zinc-blende GaP (space group F-43m), N-Zn pair (N_P–Zn_Ga), in the q = -1 charge state / r²SCAN / Bader charge of Ga (mean over 3 atoms 2.5 Å from the defect's centre): 0.99 e / Bader charge of P (mean over 3 atoms 3.0 Å from the defect's centre): -0.81 e / Bader charge of P (mean over 5 atoms 3.9 Å from the defect's centre): -0.81 e / Bader charge of Ga (mean over 5 atoms 4.1 Å from the defect's centre): 0.79 e / Bader charge of P (mean over 3 atoms 4.6 Å from the defect's centre): -0.81 e